Simulation summary

## monoclinic Hf$_3$GeO$_8$ (space group P2/m, #10)
HSE06 results
lattice parameter a: 4.720 Å
b lattice parameter: 3.156 Å
c-axis length: 9.474 Å